First-principles data

AlScGa₃InN₆ (R3) / PET-OMat-S (machine-learned potential) / bulk modulus 150 GPa
CoHf₃Si₃ (C2/m) / MACE-MPA-0 (machine-learned potential) / bulk modulus 162 GPa
zinc-blende aluminum phosphide (F4̄3m) / PBEsol+D3(BJ) / bulk modulus 91 GPa [measured: bulk modulus 95 GPa]
NbRbCsCl₄Br₂ (I4̄m2) / DFT (r2SCAN) / bulk modulus 13 GPa
zirconium tungstate (ZrW₂O₈) (C2/c) / PET-MAD-S 1.6 (machine-learned potential) / bulk modulus 122 GPa [measured: ZrW2O8 (cubic, P213): bulk modulus 72.5 GPa]
PtLi₂Br₆ (P3̄1m) / rVV10 / bulk modulus 17 GPa
TaCs₂Br₄I₂ (I4/mmm) / DFT (PBEsol) / bulk modulus 12 GPa
La8As4SbP3 (I4/mmm) / PET-MAD-S 1.6 (machine-learned potential) / bulk modulus 60 GPa
GaNaK₂H₆ (Fm3̄m) / SG4 / bulk modulus 28 GPa
Mo₅Nb₂Ti₂ (Immm) / PET-MAD-S 1.6 (machine-learned potential) / bulk modulus 153 GPa
Cu₃KRb₂As₂ (R3̄m) / PET-OMAD-S (machine-learned potential) / bulk modulus 23 GPa
Ag₄Ni₄Mg (I4/mmm) / EAM (force field) / bulk modulus 112 GPa